Calculated properties

cubic Co4MoRu [F-43m] was studied in r2SCAN, where its DOS within ~0.2 eV of EF equals 0.787 states/eV per atom, its spin polarization around the Fermi energy equals -56.37 % and its largest local spin magnetic moment μ_spin equals 1.893 μB. Within PBEsol, tetragonal Pt7Zr [I4/mmm] is found to have a ΔHf of -0.5 eV atom⁻¹. rhombohedral As3Ba2Cu3Sr [R32] ([11-20] axis strained by +1%, remaining dimensions unchanged) was studied in PBEsol, where its DOS within ~0.4 eV of EF equals 0.289 states/eV per atom, its strain energy per atom equals 0.914 meV/atom and its uniaxial stress σ (positive in tension) equals 1.283 GPa. Within LDA, K2NiF4-type Ca2GeO4 [I4/mmm] (+0.5% uniaxial strain along [110]) is found to have a computed min. direct gap of 3.735 eV. Within LDA, PdIn5 [P4/mmm] is found to have a ΔHf of -0.2 eV atom⁻¹. orthorhombic B2Ni2Y [Fddd] (+1% strain applied along the [001] axis) was studied in HSE06, where its DOS within ~0.2 eV of EF equals 0.360 states/eV per atom, its strain energy per atom equals 0.535 meV/atom and its uniaxial stress σ (positive in tension) equals 1.337 GPa. LaY4Cd5 [P4/mmm] was studied in TASK, where its DOS within ~0.2 eV of EF equals 0.679 states/eV per atom. TiV2NbO8 [P2/m] was studied in r²SCAN+SOC, where its total magnetic moment per atom equals 0.2 Bohr magnetons per atom.